| Compound | Space group | Method | Stiffness matrix element C44 [GPa] | ν_VRH | Longitudinal sound velocity v_l (polycrystalline) [km/s] | Polycrystalline transverse sound velocity [km/s] | Debye temperature from elastic constants [K] |
|---|---|---|---|---|---|---|---|
| ZrAl2BaO6 | P4/mmm | MACE-MPA-0 (machine-learned potential) | 125.8 | 0.241 | 7.459 | 4.356 | 649.1 |